First-principles data

Formula	System	Theory	Remark	Log10 of the backward rate constant in s⁻¹ (300 °C, per site at unit coverages)	Log10 of the reaction probability per collision from the gas (300 °C, if the layer doesn't block it)
the reaction H2* → 2 H* on Rh(211) precovered with 2.8 CH2CHCH2 per nm²	1.07 nm² cell	harmonic transition-state theory on r2SCAN+rVV10//rev-vdW-DF2	the same calculation in rev-vdW-DF2 missed its lab check on clean surfaces' barriers; the barrier may be too high, as the path starts above the reactants' lowest state; the slab's lower magnetic state isn't used	6.8	0.0